r2SCAN meta-GGA predicts that molybdenum replacing ruthenium in orthorhombic RuAl2 (space group No. 70) (substituted fraction x = 1/8) has a substitution energy of 2.45 eV.

MACE-MPA-0 (machine-learned potential) predicts that Hf substituting for Ti (next to 3 C) in Ti5Al2C2N (space group R-3m) (1 in 20) has a substitution energy of 0.38 eV.

DFT (PBEsol) predicts that vanadium replacing tungsten in monoclinic WAlO4 (space group No. 12) (substituted fraction x = 1/6) has a calculated max. energy gap near EF of 0.644 eV and a calculated HOMO-LUMO gap of 0.644 eV.

DFT (PBEsol) gives monoclinic Na2HOBr (space group No. 11) a polycrystalline shear modulus in the Voigt-Reuss-Hill approximation of 11.80 GPa, a VRH Young's modulus of 30.79 GPa, a Poisson's ratio νH in the Hill approximation of 0.305, a longitudinal acoustic velocity (polycrystalline average) of 3.822 km/s and a polycrystalline transverse sound velocity of 2.026 km/s.